First-principles data

monoclinic Na2SnCl4F2 [C2/m] by r2SCAN (remark: doubtful) -> harmonic mean of the directional hole effective masses 2.127 m_0
tetragonal ordered Cd0.8Mg0.2S0.8Te0.2 [I-4m2] by AM05+U (remark: doubtful) -> harmonic mean of the directional hole effective masses 0.570 m_0
rhombohedral NaLaTe2 [R3m] by PBEsol -> harmonic mean of the directional hole effective masses 0.515 m_0, shear modulus (VRH average) 10.62 GPa, E_VRH 28.34 GPa, elastic constant C11 53.48 GPa, elastic constant C12 18.80 GPa
orthorhombic CsAlSeS [Ama2] by rev-vdW-DF2 -> harmonic mean of the directional hole effective masses 2.959 m_0, CsAlS2–CsAlSe2 mixing energy (Ama2 endmembers as reference) -8.653 meV atom⁻¹
In2AlGaS4 [P1] by PBEsol -> harmonic mean of the directional hole effective masses 0.474 m_0, shear modulus (VRH average) 21.85 GPa, E_VRH 54.32 GPa, Poisson's ratio νH in the Hill approximation 0.243, vL (polycrystal) 3.968 km/s
Li2CaSiS4 [I-42m] by PBEsol -> harmonic mean of the directional hole effective masses 0.658 m_0, shear modulus (VRH average) 23.79 GPa, E_VRH 61.14 GPa, elastic constant C11 91.58 GPa, elastic constant C12 21.51 GPa
K2NaVO8 [I-42m] by AM05 -> harmonic mean of the directional hole effective masses 3.404 m_0
monoclinic Rb2LuSbTe4 [P2/m] by optB88-vdW (remark: doubtful) -> harmonic mean of the directional hole effective masses 0.587 m_0
CaGeTeSe [P2/m] by WC -> harmonic mean of the directional hole effective masses 0.568 m_0
trigonal SiBiS3 [P-31m] by TASK -> harmonic mean of the directional hole effective masses 0.947 m_0
RbAlO2 [I-42d] by revTPSS -> harmonic mean of the directional hole effective masses 1.804 m_0
orthorhombic CdVO3 [Cmcm] by HISS (remark: doubtful) -> harmonic mean of the directional hole effective masses 3.216 m_0